Simulation summary

Formula  Case  Functional  Remark  Result
N in place of O in the a-SiO2 stack between Ru(0001) electrodes, with an added 1.1 O/nm²  interface 1, a-SiO2 side, 6.9 Å from the electrode's surface plane, site bonded to 2 Si, 10.5×10¹³ /cm²  r2SCAN meta-GGA  one site in one model; a level is partly filled, so the charge isn't a whole one  electrons donated by the defect to the electrode (Bader) -0.38; charge state of the N atom by Bader charge partitioning -2.12 e
F-for-O substitution in a metal-insulator-metal structure of orthorhombic Hf0.5Zr0.5O2 with TiN(111) contacts  site coordinated to 3 Ti and 1 Zr, 1.1 Å from the electrode's surface plane at interface 1, 6.3×10¹³ cm⁻²  HSE06 hybrid DFT  one site in one model; includes another atom's leaving its site; run without spin  electrons donated by the defect to the electrode (Bader) 1.20; charge state of the F atom by Bader charge partitioning -0.86 e
Al in place of Hf in the a-HfO2 stack between Ti3AlC(001) electrodes  interface 2, a-HfO2 side, 9.1 Å from the electrode's surface plane, site bonded to 7 O, 7.2×10¹³ /cm²  r2SCAN meta-GGA  one site in one model  electrons donated by the defect to the electrode (Bader) -0.13; charge state of the Al atom by Bader charge partitioning 2.59 e; d_min of the Al atom (bond to O) 1.82 Å
interstitial O in a stack of amorphous HfO2 between Pt(111) electrodes  9.3 Å from the electrode's outer plane at interface 2, in the amorphous HfO2, 9.9×10¹³ per cm²  HSE06 hybrid DFT  one site in one model; the defect moves or rebonds away from this site; includes another atom's leaving its site; run without spin  electrons donated by the defect to the electrode (Bader) -0.91; d_min of the O atom (bond to Hf) 2.04 Å; charge state of the O atom by Bader charge partitioning -1.38 e